Simulation summary

With TASK on r²SCAN geometries, we obtain for MgZnO2 (Pmc21) with In on 6.25% of the Zn sites (1.3×10²¹ cm⁻³) (ordered alloy, periodic array of neutral dopants, at the undoped r2SCAN lattice, no spin-orbit coupling) (remark: not checked against measurements) a Fermi level above the conduction band edge of 0.873 eV. Calculations on Si-substituted InN (P63mc, In-site dopant fraction 2.78%, dopant density 8.9×10²⁰ cm⁻³) (periodic array of neutral dopants, at the undoped r2SCAN lattice, no spin-orbit coupling) with LAK on r²SCAN geometries (remark: not checked against measurements) yield a Fermi level above the conduction band edge of 1.496 eV. With LAK on r²SCAN geometries, we obtain for Zn2SnO4 (P4122) with 12.5% Ta substitution for Sn (1.5×10²¹ cm⁻³) (periodic array of neutral dopants, at the undoped r2SCAN lattice, no spin-orbit coupling) (remark: not checked against measurements) a Fermi level above the conduction band edge of 1.273 eV. Calculations on InAlP2 (P-4m2) with 1.56% of the P sites occupied by Se (3.4×10²⁰ cm⁻³) (ordered alloy, periodic array of neutral dopants, at the undoped r2SCAN lattice, no spin-orbit coupling) with LAK on r²SCAN geometries (remark: not checked against measurements; the sampled k-points may miss some valleys) yield a Fermi level above the conduction band edge (undoped host with as many electrons in jellium) of 0.171 eV. Calculations on InGaZnO4 (space group R3m) with 4% Ti substitution on the Zn sublattice (4.9×10²⁰ cm⁻³) (crystal with Ga and Zn in separate layers, periodic array of neutral dopants, at the undoped r2SCAN lattice, no spin-orbit coupling) with r2SCAN (remark: not checked against measurements) yield a Fermi level above the conduction band edge of 1.109 eV.